{"compound": "Si", "space_group": "Fd-3m, #227", "system": "brittle cleavage along a (111) sheet of Bi solutes occupying Si lattice sites, Bi coverage 1.95 atoms nm⁻² or 1 per 4 primitive 1×1 cells, no net cell charge, cleavage through a 2.36 Å interlayer gap", "method": "r2SCAN", "remark": "not checked against measurements", "rigid ΔW_sep per Bi atom (doped minus pure crystal) [eV]": -1.77, "theoretical cohesive strength for rigid-block separation [GPa]": 18.6, "relative shift of the maximum traction from the pure-crystal value [%]": -16.3}
{"compound": "Al", "space_group": "Fm-3m, #225", "system": "brittle cleavage along a (111) sheet of Bi solutes occupying Al lattice sites, Bi coverage 3.63 atoms nm⁻² or 1 per 4 primitive 1×1 cells, no net cell charge, cleavage through a 2.30 Å interlayer gap", "method": "r2SCAN", "remark": "not checked against measurements; the guests' form in the crystal is probably only metastable", "rigid ΔW_sep per Bi atom (doped minus pure crystal) [eV]": -1.12, "theoretical cohesive strength for rigid-block separation [GPa]": 7.98, "relative shift of the maximum traction from the pure-crystal value [%]": -41.4}